Simulation summary

Crystal & Space group & System & Method & Remark & Result \\
\hline
Ba$_3$In$_2$Te$_4$ & P$\bar{3}$m1, No. 164 & - & hybrid DFT (HSE06) & - & calculated minimum direct energy gap 1.77 eV; bandgap calculated with spin–orbit coupling (SOC) 1.24 eV \\
BaSi(BO$_3$)$_2$ & R$\bar{3}$c, No. 167 & - & DFT (r2SCAN) & - & net spin moment 0.00 μ_B/atom \\
Hg$_2$(HF)(OH)$_2$F$_2$ & P2$_1$, No. 4 & - & hybrid DFT (HSE06) & - & calculated energy gap 3.01 eV \\
K$_2$CdH$_4$ & Pnma, No. 62 & - & derived from HSE06, and from the study of self-trapping (r2SCAN, with the carrier's self-interaction removed), with any spin-orbit correction & - & calculated band gap (including any spin-orbit correction) minus the self-trapped hole level depth 1.08 eV \\
CsK$_2$VSe$_4$ & Pnma, No. 62 & - & DD-r2SCANH with spin-orbit coupling & - & energy by which the lowest direct gap exceeds the band gap with the DD-r2SCANH functional 0.00 eV \\
CaNb$_2$Se$_4$ & Pbcn, No. 60 & - & hybrid DFT (HSE06) & - & calculated minimum direct energy gap 1.25 eV; bandgap calculated with spin–orbit coupling (SOC) 1.10 eV \\
TlLaS$_2$ & R$\bar{3}$m, No. 166 & - & r2SCAN+rVV10 & - & formation energy per atom -1.74 eV atom⁻¹ \\
AgScTe$_2$ & P3m1, No. 156 & - & r2SCAN+rVV10 & - & shear modulus of elasticity 14 GPa; tensile modulus 38 GPa \\
RhIr2S4 & C2/m & (100) surface & the study of adsorption in HSE06+D4 (starting from r2SCAN+rVV10's structures) & - & HSE06-D4 E$_{ad}$ of H -1.14 eV; HSE06-D4 E$_{ad}$ of S -1.31 eV; E$_{ads}$(H) − E$_{ads}$(S) (HSE06+D4) 0.18 eV \\
CaY$_3$Sb$_4$S$_{12}$ & Pm, No. 6 & (10$\bar{1}$) facet & r2SCAN+rVV10 & - & surface energy 0.44 J/m² \\
SiB$_{31}$P$_{32}$ & R3m, No. 160 & - & r2SCAN+rVV10 & - & bulk modulus 168 GPa \\
HfTa$_2$N & P4/nmm, No. 129 & neutral nitrogen vacancy defect ($\mathrm{Vac_{N}}$), N-rich limit & DFT (r2SCAN) & - & E$_{form}$ 3.43 eV \\
LaAcO$_2$(O$_2$) & C2/m, No. 12 & - & hybrid DFT (HSE06) & - & calculated energy gap 5.21 eV \\
Zr$_4$Tl$_2$C$_3$ & R$\bar{3}$m, No. 166 & - & DFT (r2SCAN) & - & formation energy per atom -0.74 eV atom⁻¹ \\
PbHfO$_4$ & P2/c, No. 13 & - & DFT (r2SCAN) & - & average volume per atom 13.0 Å^3/atom \\
Rb$_2$Ni$_2$C$_6$O$_{15}$ & R$\bar{3}$c, No. 167 & - & r2SCAN+U & the magnetic order is undecided & maximum on-site magnetic moment 1.74 Bohr magnetons; saturation magnetization 0.00 T; energy of the lowest non-ferromagnetic order relative to the ferromagnetic state 0.0 meV per magnetic atom \\
Ba$_3$In$_2$O$_6$ & I4/mmm, No. 139 & (001) facet, slab: large & the study of adsorption in HSE06 (starting from r2SCAN's structures) & - & E$_{ads}$ of CO (HSE06) -0.61 eV \\
BaSi$_3$O$_7$ & P2$_1$/c, No. 14 & hydrogen interstitial defect ($\mathrm{H_{i}}$) & derived from HSE06, and from the study of a defect (r2SCAN, against HSE06's band edges) & - & energy of formation of singly positively charged hydrogen with the Fermi energy at the hydrogen donor level 1.94 eV \\
GdIn$_3$Ga$_8$F$_{36}$ & P$\bar{3}$, No. 147 & - & DFT (r2SCAN) & - & average volume per atom 13.6 Å^3/atom \\
SiSF$_2$ & Amm2, No. 38 & - & DFT (r2SCAN) & - & density 2.16 g/cm3; energy above the lowest-energy combination of other phases 33 meV atom⁻¹; cohesive energy (E$_{coh}$) 4.68 eV atom⁻¹ \\
Tl2TiO3 & Pnma & - & r2SCAN+rVV10 & - & formation energy per atom -2.09 eV atom⁻¹ \\
Ba$_3$PaTa$_5$O$_{18}$ & P321, No. 150 & - & DFT (r2SCAN) & - & high-frequency dielectric constant ε$_∞$ (r2SCAN) 3.72 \\
cadmium metatantalate (CdTa$_2$O$_6$) & P$\bar{3}$1m, No. 162 & - & hybrid DFT (HSE06) & - & average volume per atom 12.9 Å^3/atom \\
Sc$_3$GeSe$_2$ & Immm, No. 71 & (010) facet & DFT (r2SCAN) & - & vacuum work function 3.32 eV \\